Calculated properties

1. YInGa2S6 in C2/c, No. 15: r2SCAN shifted to the HSE06 gap long-wavelength limit of the optical refractive index n_∞ 2.45, electronic dielectric constant 5.99, refractive index at 589 nm 2.62, long-wavelength Δn 0.053, refractive-index anisotropy at 589 nm 0.076, direct-transition absorption onset at α = 1 × 10⁴ cm⁻¹ 2.55 eV
2. SrGeTe3 in P21/c, No. 14: r2SCAN+rVV10 shifted to the HSE06 gap long-wavelength limit of the optical refractive index n_∞ 3.04, electronic dielectric constant 9.26, refractive index at 589 nm 3.09, long-wavelength Δn 0.635, refractive-index anisotropy at 589 nm 0.134, direct-transition absorption onset at α = 1 × 10⁴ cm⁻¹ 0.97 eV
3. NaPO3NH3 in P63, No. 173: r2SCAN shifted to the HSE06 gap long-wavelength limit of the optical refractive index n_∞ 1.56, electronic dielectric constant 2.42, refractive index at 589 nm 1.57, long-wavelength Δn 0.047, refractive-index anisotropy at 589 nm 0.048, Abbe number 79
4. Rb3Ac2PuTe6 in C2/m: r2SCAN+rVV10 shifted to the HSE06 gap long-wavelength limit of the optical refractive index n_∞ 2.24, electronic dielectric constant 5.01, refractive index at 589 nm 2.38, long-wavelength Δn 0.125, refractive-index anisotropy at 589 nm 0.183, direct-transition absorption onset at α = 1 × 10⁴ cm⁻¹ 2.49 eV
5. LiTlOsBr6 in P-31c, No. 163: r2SCAN+rVV10 shifted to the HSE06 gap long-wavelength limit of the optical refractive index n_∞ 2.37, electronic dielectric constant 5.60, refractive index at 589 nm 2.51, long-wavelength Δn 0.007, refractive-index anisotropy at 589 nm 0.251, direct-transition absorption onset at α = 1 × 10⁴ cm⁻¹ 1.52 eV
6. Cu2MgF8 in P21/c, No. 14: r2SCAN shifted to the HSE06 gap long-wavelength limit of the optical refractive index n_∞ 1.65, electronic dielectric constant 2.73, refractive index at 589 nm 1.70, long-wavelength Δn 0.367, refractive-index anisotropy at 589 nm 0.409, Abbe number 20
7. Na2ZnH4 in Pnma: r2SCAN shifted to the HSE06 gap long-wavelength limit of the optical refractive index n_∞ 1.77, electronic dielectric constant 3.12, refractive index at 589 nm 1.82, long-wavelength Δn 0.015, refractive-index anisotropy at 589 nm 0.017, Abbe number 22
8. C28H18N6 in P-1, No. 2: r2SCAN+rVV10 shifted to the HSE06 gap long-wavelength limit of the optical refractive index n_∞ 2.60, electronic dielectric constant 6.74, long-wavelength Δn 1.023, refractive-index anisotropy at 589 nm 1.120, direct-transition absorption onset at α = 1 × 10⁴ cm⁻¹ 0.59 eV, calculated blueshift of the absorption onset from the bandgap 0.01 eV